At the r²SCAN level, neutral v_V (site 3 of 3) in trigonal TiV₃C₂Ge₂ (space group #156) (vs. pure elements, 32 atoms/cell) shows an energy of formation of 3.27 eV.